Simulation summary

Sr2Au3Al6(10-10) surface [No. 189], thickness t = 13.7 Å by SG4 -> calculated band-gap energy 0.00 eV
V2MoMn, thin film exposing the (110) face, thickness ~8 Å, Fe replacing the outermost Mn atoms by DFT (PBEsol) -> N(E) within ~0.2 eV of EF 1.025 states/eV per atom, near-EF spin polarization -2.30 %
K3NbO2S2(110) surface [No. 42], thickness t = 13.7 Å by HISS (remark: doubtful: it includes the strain energy of another functional's geometry) -> surface energy per unit area 0.26 J/m^2
NaAg2AsO4(100) surface [No. 121], thickness t = 4.9 Å by DFT-LDA -> VBM depth below vacuum 5.06 eV
Cs2HgF6 [Fm-3m], (110) surface, 12.8 Å film by DFT (r2SCAN) (remark: doubtful: the cells may be in different spin or electronic states, so their differences needn't come from the stated change) -> N(E) within ~0.2 eV of EF 1.018 states/eV per atom
FeTi2O5 [No. 2], neutral O vacancy (V_O) (next to 1 Fe and 3 Ti), 32-atom supercell, elemental reference states by MS0 (remark: doubtful: it includes the strain energy of another functional's geometry) -> E_form 5.40 eV
Ta2MoSi2(100) surface [No. 127], thickness t = 13.1 Å by DFT (PBEsol) -> calculated band-gap energy 0.00 eV
CsNa2P [Pmmn], neutral H interstitial, 32-atom cell, from the pure elements by DFT (PBEsol) -> E_form 0.27 eV
Ta2RuCoSi2 [R-3m] by PET-OMat-S (machine-learned potential) -> cell volume per atom 16.3 Å^3/atom
BaIrP [Cmce], (010) surface, 7.7 Å film by r2SCAN+rVV10 -> surface energy per unit area 1.54 J/m^2
SrZn4O5 [No. 12] by DFT (r2SCAN) -> E_form -1.78 eV per atom
K2P3 [No. 69], neutral P vacancy (V_P) (4-fold site), 30 atoms per supercell by DFT (r2SCAN) -> M_tot per cell 1 μ_B, largest single-site spin moment (m_max) 0.147 μ_B
Y3Au4Ga2 [No. 12] by PET-MAD-S 1.6 (machine-learned potential) -> cell volume per atom 20.9 Å^3/atom
IrAl3(100) surface [No. 136], thickness t = 6.5 Å by hybrid DFT (HSE06) (remark: doubtful: it includes the strain energy of another functional's geometry) -> surface energy per unit area 2.06 J/m^2
In2PBi [No. 122], neutral P vacancy (V_P), 32-atom supercell, elemental reference states by MACE-MPA-0+D3(BJ) (machine-learned potential) -> E_form 1.01 eV
Mg2Rh [Cmcm], (010) surface, 13.6 Å film by hybrid DFT (HSE06) -> calculated band-gap energy 0.00 eV